Compound & Symmetry & Case & Method & Remark & Result \\
\hline
β-Ga$_{2}$O$_{3}$ & - & N$_{O}$-H$_{i}$, 3-fold Ga-coordinated O site, mean distance 1.91 Å, total magnetic moment 1 μB for q = +3 and 0 μB for q = +2, metastable configuration for q = +2 & r²SCAN & the pair isn't bound at some charges; from an extrapolated curve; such barriers missed their lab check, and real ones can be far lower & Marcus capture barrier (electron capture at charge +3) 0.04 eV \\
amorphous HfO$_{2}$ surface at a coverage of 6.7 OH per nm² & - & C atom (bonded to 3 H and Al) of intact adsorbed AlMeCl2, surface coverage 0.84 nm⁻² & PBEsol ΔSCF on r2SCAN+rVV10 geometries & not checked against measurements; one small patch, and a learned potential made the glass; partly dissociated, with a bond stretched by over 18% & core-level C 1s binding-energy shift (relative to C bonded to 3 H and Al in gaseous AlMeCl2) -2.85 eV \\
amorphous InGaZnO4 (cooled at 3 K/ps) & - & Ga atom (bonded to 4 O; 3.61 Å from the defect) at interstitial H (charge -1; as H on metal; nearest metals Ga at 1.8 Å, In at 1.9 Å, Ga at 2.6 Å, In at 2.8 Å and Zn at 3.5 Å) & LAK on r2SCAN geometries & such values missed their lab check; a learned potential made the glass; usually not the lowest form at this charge; includes a lasting rearrangement of the glass & quadrupole coupling C_Q of ⁷¹Ga -19.7 MHz \\
the first transition state in the aqueous cleavage of the V-O bond of VO(OH)2-OVO(OH)2 (a cluster model of V2O5) by HCl & - & 3 further explicit waters, etchant at 1 mol/L, its parts already together, a path on which the metal first binds the new group; at this point: V-Cl forms & ωB97M-V/SMD//B3LYP-D4 & - & V-O Wiberg bond order (bond to the leaving group) 0.78; intrinsic atomic orbital charge on the central V 1.47 e; intrinsic atomic orbital charge on the leaving O -0.73 e; V-Cl Wiberg bond order (forming bond) 0.22 \\
the gas-phase dissociative ionization e⁻ + Ta(SiH3)F4 → TaF4 + SiH3⁺ + 2 e⁻ & - & - & CCSD(T)//ωB97X-D3(BJ) & not checked against measurements & thermochemical threshold energy at 0 K 10.41 eV \\
wurtzite GaN & P63mc & Mn on Ga's site next to a vacancy of Ga, charge 0, spin 5/2, about Cs symmetry, nucleus: Mn with 4 N at 1.72 to 1.98 Å, part of the defect and with the most spin & DD-PBE0 on HSE06 geometries & transition-metal guests' couplings missed their lab check; may be spin-contaminated; the orbital term is left out, and may be large & isotropic ⁵⁵Mn hyperfine coupling a -59.7 MHz; axial ⁵⁵Mn hyperfine coupling b (A∥ = a + 2b) -31.8 MHz \\
bare wurtzite ZnO(10-10) & - & N atom (in H3N2; bonded to 2 H and N, and to Zn of the surface) of the adsorbed product of the step N2H4 → NHNH2* + H* (N2H4 dissociates at a bond to H), coverage 0.75 per nm² & r2SCAN ΔSCF on r2SCAN+rVV10 geometries & not checked against measurements; the product may have lower forms & core-level N 1s binding-energy shift (relative to N bonded to 2 H and N in gaseous N2H4) -0.47 eV; initial-state part of the N 1s shift (relative to N bonded to 2 H and N in gaseous N2H4) 1.73 eV; final-state (screening) part of the N 1s shift (relative to N bonded to 2 H and N in gaseous N2H4) -2.20 eV \\
reconstructed clean β-Si$_{3}$N$_{4}$(0001) surface after replacement of 0.7 N atoms per nm² with 3 Br each & - & reaction N(surface) + 3 HBr(g) → 3 Br(surface) + NH3(g), 1.50 nm² slab cell & rev-vdW-DF2//r2SCAN+rVV10 & not checked against measurements; a rebuilt layer, which a real surface needn't reach; its edge-sharing tetrahedra may be unusually reactive & mean reaction energy (from zero up to this coverage) -5.75 eV \\
ZnSe (F-43m) at 6.25% I occupancy of the Se site (1.4×10²¹ I atoms per cm³) & - & periodically repeated neutral dopants, lattice constants fixed at the undoped r2SCAN values, no SOC & HSE06 on r2SCAN geometries & this method missed its lab check; the sampled k-points may miss some valleys & Fermi level above the valence band edge 3.764 eV; rise of the absorption edge 1.535 eV; optical effective mass of the electrons 0.387 m_e; unscreened plasma energy 2.21 eV \\
rearranged form of fluorinated α-Al2O3(1-102), with terminal F and bridging F, after replacing 2.5 O per nm² by 2 F each & - & reaction O(surface) + F2(g) → 2 F(surface) + 1/2 O2(g), 1.22 nm² slab cell & RPBE//r2SCAN+rVV10 & not checked against measurements; a rebuilt layer, which a real surface needn't reach & mean reaction energy (from zero up to this coverage) -4.34 eV \\
bare Co(0001) & - & Mg atom (bonded to 3 C, and to 3 Co of the surface) of intact adsorbed MgCp2, coverage 1.19 per nm² & r2SCAN ΔSCF on r2SCAN+rVV10 geometries & not checked against measurements; partly dissociated, with a bond stretched by over 18%; at best metastable, as a reacted form is lower & core-level Mg 2p3/2 binding-energy shift (relative to Mg bonded to 10 C in gaseous MgCp2, after adding the adsorbate-free surface's work function) -1.51 eV; initial-state part of the Mg 2p3/2 shift (relative to Mg bonded to 10 C in gaseous MgCp2, after adding the adsorbate-free surface's work function) 1.31 eV; final-state (screening) part of the Mg 2p3/2 shift (relative to Mg bonded to 10 C in gaseous MgCp2, after adding the adsorbate-free surface's work function) -2.82 eV \\
a-In-Ga-O (cation ratio In:Ga = 1:5) & - & Ga atom (bonded to 4 O at 1.82 to 1.94 Å), quenched structure 4, no defects & r2SCAN with semicore states & such values missed their lab check; a learned potential made the glass & quadrupole coupling C_Q of ⁷¹Ga 19.1 MHz \\
surface reaction CH$_{3}$C(CH)(O)O* + O* ⟶ CH$_{3}$C(C)(O)O* + OH* on the Ir(100) slab & - & - & harmonic transition-state theory on rev-vdW-DF2 & this method missed its lab check on barriers & log10 of the forward rate constant in s⁻¹ (200 °C, per site at unit coverages) 6.3; log10 of the forward rate constant in s⁻¹ (300 °C, per site at unit coverages) 7.5; log10 of the forward rate constant in s⁻¹ (400 °C, per site at unit coverages) 8.3; log10 of the backward rate constant in s⁻¹ (300 °C, per site at unit coverages) 7.9 \\
reaction Hf(MeCp)2* → Hf(MeCp)* + (MeCp)* on Si-terminated HfSi(210) (axes b < c < a) & - & - & harmonic transition-state theory on rev-vdW-DF2 & this method missed its lab check on barriers & log10 of the forward rate constant in s⁻¹ (200 °C) 4.5; log10 of the forward rate constant in s⁻¹ (300 °C) 6.0; log10 of the forward rate constant in s⁻¹ (400 °C) 7.1; log10 of the backward rate constant in s⁻¹ (300 °C, per site at unit coverages) 3.7 \\
bixbyite In2O3 & Ia-3 & Zn on In's site next to interstitial F, charge -1, spin 1/2, on the In site with 6 O at a mean 2.18 Å, about C1 symmetry & HSE06 & - & net spin on all the F atoms 0.05 electrons; net spin on all the In atoms -0.01 electrons; net spin on all the O atoms 0.96 electrons; net spin on all the Zn atoms 0.00 electrons \\
layered hexagonal phase of AlN containing gallium at 4.17% and yttrium at 4.17% of the cation sites, constrained to stay flat & - & no applied stress, one SQS realization with cell contents Al$_{44}$Ga$_{2}$Y$_{2}$N$_{48}$ & r2SCAN+rVV10 & - & effective coordination number of N 4.5; mean bond length of N 1.957 Å \\